Within optB88-vdW, SrZrAsPO₈ (Cm) (remark: doubtful: it includes the strain energy of another functional's geometry) is found to have an energy relative to the composition-weighted average of SrZrP₂O₈ and SrZrAs₂O₈ in their C2/m forms of 4.421 meV atom⁻¹.